- WGeSi (I4mm), neutral tungsten on the germanium site, vs. pure elements, 27 atoms/cell: DFT (PBEsol) formation energy 2.9 eV
- 1T-hafnium disulfide (P3̄m1), two-dimensional crystal, layer count 1: r2SCAN meta-GGA (remark: doubtful: it includes the strain energy of another functional's geometry) formation energy -1.8 eV/atom
- AgO4I (I-42m), (110) surface, 14.7 Å film: DFT (PBE) surface energy 0.1 J/m2
- SnPbGe₂Si₂ (P1): MS2 calculated band gap 0.0 eV
- magnesium zinc oxide (Mg₃ZnO₄) (R3̄m), (112̄0) surface, 6.0-Å-thick slab: r2SCAN meta-GGA electron affinity 2.9 eV
- In4Se3S (C2/m): PBEsol+D3 mean electron effective mass 0.07 m_e
- Ca₃BN₃ (P4/mmm), substitutional silicon on the nitrogen site (next to 1 B), 1-in-12 replacement: SevenNet-l3i5+D3(BJ) (machine-learned potential) substitution energy 4.8 eV
- (010)-oriented orthorhombic tin monosulfide surface (Pnma), 6.0-Å-thick slab: DFT (PBE) ionization energy 5.1 eV; vs expt.: SnS (Pnma): ionisation energy = 4.71 eV (single crystal, 300 K, XPS)
- Hg5S2Se2Te (Imm2): PET-OMat-S (machine-learned potential) lowest optical phonon at the zone centre (negative if imaginary) 13.33 cm⁻¹
- chalcopyrite copper indium diselenide (I4̄2d): DFT (PBEsol) formation energy -0.4 eV/atom; vs expt.: formation enthalpy = -200 kJ/mol
- InAl₄P₂As₃ (R3m), neutral arsenic on the phosphorus site (next to 3 Al and 1 In), supercell size: 30 atoms: DFT (PBE) calculated widest gap near the Fermi level 0.796 eV, calculated gap between filled and empty levels 0.796 eV
- gallium aluminum nitride (Ga₅AlN₆) (Cm), neutral vacant gallium site (site 2 of 5), vs. pure elements, 36 atoms/cell: MACE-MPA-0 (machine-learned potential) formation energy 6.1 eV
- intermetallic NbMoAl₁₀ (R3̄), substitutional tin on the aluminum site (next to 9 Al and 3 Mo), 1-in-40 replacement: DFT (PBE) density of states within about 0.4 eV of the Fermi level 0.236 states/eV per atom
- gamma-gallium selenide, two-dimensional crystal, 2-layer slab: r2SCAN+D4 mean electron effective mass 0.15 m_e
- GaScSb₂SeTe₅ (Pm): HSEsol calculated band gap 1.1 eV
- tungsten molybdenum sulfide (WMo₂S₆) (Cm), two-dimensional crystal, layer count 1: HSE06@PBE ionization energy 6.0 eV